Simulation summary

With r²SCAN, we obtain for MnS [F-43m, cubic] (at a pressure of 2 GPa) a theoretical band gap of 0.00 eV.

Calculations on AlSb [F-43m, cubic] (+1.6% (001) biaxial strain) with MACE-MPA-0 (machine-learned potential) yield a ΔE vs. the undeformed cell of 3.330 meV per atom and a half-trace of the in-plane stress tensor (compression negative) of 1.098 GPa.

With r²SCAN, we obtain for luzonite-type Ga0.75Al0.25As (+1.2% (001) biaxial strain) an atomic volume of 23.2 Å³ per atom.

With SevenNet-l3i5 (machine-learned potential), we obtain for Sn [Pm-3m, cubic] (R-3m symmetry prior to optimization) a relative energy E_rel (reference: Pm-3m structure) of 0.00 meV per atom.

With PET-MAD-S 1.6 (machine-learned potential), we obtain for CuScSSe [Pmm2, orthorhombic] a G_Hill of 12.80 GPa, an E_Hill of 36.15 GPa, a Poisson's ratio from the Hill-averaged bulk and shear moduli of 0.412, a polycrystalline longitudinal sound velocity of 4.588 km/s, a transverse wave speed cT in a polycrystalline solid of 1.775 km/s and a ΘD (elastic) of 212.5 K.

Calculations on a two-dimensional structure of MoSSe (biaxial in-plane strain ε = +1%) with PBE+SOC (remark: doubtful) yield an IP of 5.22 eV.

With GFN1-xTB (tight binding), we obtain for C5Si7 [Cm, monoclinic] an atomic volume of 13.6 Å³ per atom.

Calculations on SrAl2B2Se7 [R32, rhombohedral] with PBE+D3(BJ) (remark: doubtful) yield a hole effective mass mh* harmonically averaged over directions of 5.866 mₑ.

With PBE+D3(BJ), we obtain for ZrPt2Se6 [P-3m1, trigonal] a density ρ of 8.229 g/cm³, an average nearest-neighbour interatomic distance of 2.575 Å, a length of lattice vector a of 3.742 Å, a unit-cell edge length c of 15.89 Å and a mean bond length between the Zr site and its 6 nearest neighbours of 2.694 Å.

Calculations on Cu4SiCO6 [C2, monoclinic] (at a pressure of 8 GPa) with GGA-PBE yield a longest center-to-vertex distance in the C coordination polyhedron of 1.311 Å and a change in cell volume of -14.14 %.

With GGA-PBE, we obtain for a two-dimensional structure of H4MgCdO4 (biaxial in-plane strain ε = +1%) an electron affinity (EA) of 1.43 eV.

Calculations on ordered Hf0.5Zr0.5O2 [P2_1/m, monoclinic] (-0.8% (001) biaxial strain) with GGA-PBEsol yield a ΔE vs. the undeformed cell of 1.548 meV per atom and a half-trace of the in-plane stress tensor (compression negative) of -2.546 GPa.

Calculations on ScMn5Sn2C2 [I4/mmm, tetragonal] ((110) in-plane biaxial strain of +1.5%, no out-of-plane cell relaxation) with GGA-PBE yield a DOS within ~0.2 eV of EF of 0.808 states/eV per atom, a near-EF spin polarization of -31.51 %, a maximum spin magnetic moment on a single atom of 2.874 μ_B and a half-trace of the in-plane stress tensor (compression negative) of 3.079 GPa.

With r²SCAN, we obtain for hexagonal YAlO3 [P6_3/mmc, hexagonal] (remark: doubtful: it includes the strain energy of another functional's geometry) a ΔHf of -3.53 eV atom⁻¹. In experiments on YAlO3 (perovskite, Pnma), the formation enthalpy is -1813.4 kJ/mol (298 K).

With GGA-PBE, we obtain for PrAuSn [P63/mmc] a DOS within ~0.2 eV of EF of 1.938 states/eV per atom, a near-EF spin polarization of 81.06 % and a maximum spin magnetic moment on a single atom of 2.068 μ_B.

With BLYP, we obtain for cubic perovskite CaVO3 (at a pressure of 2.5 GPa) a net spin moment of 0.07 Bohr magnetons per atom.